DFT results

Calculations on one impact of a neutral 25 eV Ar atom on reconstructed amorphous SiO2 with F (incident along the normal, aimed at a point 0.1 Å from the highest Si atom, on a line that passes 0.89 Å from F 0.8 Å above the top and 0.10 Å from Si 0.4 Å below the top, slab at 0 K) with r2SCAN molecular dynamics (remark: one trajectory, not a mean; a learned potential made the glass) yield a highest recoil energy among the slab's fluorine atoms of 10.95 eV.